{"formula": "dissociative electron capture by gaseous TaF3Cl2 to give TaF2Cl2 + F⁻", "xc": "PBE0-D3(BJ)//ωB97X-D3(BJ)", "remark": "not checked against measurements", "thermochemical threshold energy at 0 K [eV]": 2.37}